Simulation summary

When NaCuTaNbO6 (space group R3) is calculated with optB86b-vdW, the theoretical min. direct gap is 0.875 eV.